First-principles data

- USAs in P4/nmm, neutral S vacancy, 24-atom cell, from the pure elements: DFT-PBEsol formation enthalpy 4.8 eV
- Ca2PdAl3 in R-3m, no. 166, neutral Al-site vacancy, 24 atoms per supercell, pure elements as reference: DFT-r2SCAN formation enthalpy 1.6 eV
- Cd4ZnTe5 in I-4, no. 82, neutral Te-site vacancy (next to 4 Cd), 30 atoms per supercell, pure elements as reference: DFT-r2SCAN formation enthalpy 2.9 eV
- Ta2WSe4Te2 in P3m1, no. 156, neutral Te-site vacancy (site 2 of 2), 36 atoms per supercell, pure elements as reference: SevenNet-l3i5 (machine-learned potential) (remark: doubtful: it includes the strain energy of another functional's geometry) formation enthalpy 1.9 eV
- InAl3As2Sb2 in P-4m2, no. 115, neutral Al-site vacancy (next to 2 As and 2 Sb), 32 atoms per supercell, pure elements as reference: DFT-HSE06 (remark: doubtful: it includes the strain energy of another functional's geometry) formation enthalpy 3.9 eV
- YSc3Cu4 in P4/mmm, no. 123, neutral Sc-site vacancy (site 3 of 3), 32 atoms per supercell, pure elements as reference: BEEF-vdW (remark: doubtful: it includes the strain energy of another functional's geometry) formation enthalpy 2.5 eV
- RbK2I3 in P-3m1, no. 164, neutral I-site vacancy (next to 3 K and 3 Rb), 24 atoms per supercell, pure elements as reference: DFT (LDA) formation enthalpy 4.0 eV
- ZrNi3Ge2Si2 in Pm, no. 6, neutral Ge-site vacancy (6-fold site), 32 atoms per supercell, pure elements as reference: DFT-HSE06 (remark: doubtful: it includes the strain energy of another functional's geometry) formation enthalpy 0.5 eV
- CsTiTe2 in C2/c, neutral Cs interstitial, 32-atom cell, from the pure elements: r2SCAN+D3(BJ) (remark: doubtful: it includes the strain energy of another functional's geometry) formation enthalpy -0.1 eV
- Ga3PAs2 in C2221, neutral As-on-P antisite, 24-atom cell, from the pure elements: DFT-r2SCAN formation enthalpy 0.1 eV
- Hf2ZrTiS8 in P3m1, no. 156, neutral S-site vacancy (site 2 of 8), 36 atoms per supercell, pure elements as reference: r2SCAN+D3(BJ)-ATM (remark: doubtful) formation enthalpy 4.5 eV
- NiCuAl3 in P3m1, no. 156, neutral Cu-on-Al antisite defect (next to 6 Al, 3 Cu and 3 Ni), 30 atoms per supercell, pure elements as reference: vdW-DF-C09 (remark: doubtful: it includes the strain energy of another functional's geometry) formation enthalpy 0.6 eV
- Ruddlesden-Popper Sr3Mn2O7, neutral O-site vacancy (site 2 of 3), 48 atoms per supercell, pure elements as reference: DFT-r2SCAN (remark: not the ground state) formation enthalpy 3.1 eV
- Sc2ZrZn in P4/mmm, no. 123, neutral Zn-site vacancy, 32 atoms per supercell, pure elements as reference: PET-MAD-S 1.6 (machine-learned potential) formation enthalpy 1.5 eV
- Nb7Mo in P4/mmm, no. 123, neutral Nb-site vacancy (site 2 of 4), 32-atom supercell, Nb-rich conditions: DFT-HSE06 (remark: doubtful: it includes the strain energy of another functional's geometry) formation enthalpy 3.2 eV
- Nb2W3MoC6 in Pmm2, neutral W vacancy (site 3 of 3), 48-atom cell, from the pure elements: DFT-r2SCAN formation enthalpy 5.5 eV
- BaGaP2O8 in C2/m, no. 12, neutral native Ga interstitial, 36 atoms per supercell, pure elements as reference: DFT-r2SCAN formation enthalpy -6.3 eV
- Sr5Ag2In in Fmmm, no. 69, neutral In-site vacancy, 32 atoms per supercell, pure elements as reference: DFT-PBEsol formation enthalpy 1.5 eV
- Zr3Ir2NiZn2Ga in Cm, neutral Ga-on-Ir antisite, 27-atom cell, from the pure elements: OFR2 (remark: doubtful: it includes the strain energy of another functional's geometry) formation enthalpy 0.8 eV
- V2TiMoS8 in Pmm2, no. 25, neutral Mo-on-vanadium antisite defect (site 1 of 2), 24 atoms per supercell, pure elements as reference: SCAN+rVV10 (remark: doubtful: it includes the strain energy of another functional's geometry) formation enthalpy 0.6 eV
- FeNi6Ge in P4/mmm, neutral Ni vacancy (next to 2 Fe, 2 Ge and 8 Ni), 32-atom cell, from the pure elements: vdW-DF2 (remark: doubtful: it includes the strain energy of another functional's geometry) formation enthalpy 0.2 eV
- CaMg14Zr in P-6m2, neutral Ca-on-Mg antisite (next to 2 Ca and 10 Mg), 32-atom cell, from the pure elements: DFT-r2SCAN formation enthalpy 0.5 eV
- La5YAs6 in C2/m, no. 12, neutral native Y interstitial, 36 atoms per supercell, pure elements as reference: DFT-HSE06 (remark: doubtful: it includes the strain energy of another functional's geometry) formation enthalpy 2.4 eV
- Mg2ZrRh in C2/m, no. 12, neutral Rh-site vacancy, 32 atoms per supercell, pure elements as reference: PET-OMAD-S (machine-learned potential) formation enthalpy 2.0 eV